Calculated properties

CaYAuAg (110) (F-43m), 10.1 Å thick; vdW-DF-C09; density of states within about 0.2 eV of the Fermi level 0.717 states/eV per atom
Ba3LaS4 (010) (P2/c), 8.7 Å thick; DFT (r2SCAN); density of states within about 0.2 eV of the Fermi level 0.415 states/eV per atom
MgRhNiIn (110) (F-43m), 6.6 Å thick; vdW-DF3-opt1; density of states within about 0.2 eV of the Fermi level 0.444 states/eV per atom
FePt2, (10-10) film, about 13 Å thick, with Cr for the outermost Fe; hybrid DFT (HSE06); density of states within about 0.2 eV of the Fermi level 0.430 states/eV per atom; spin polarisation near the Fermi level -23.49 %; largest spin moment on one atom 3.690 μB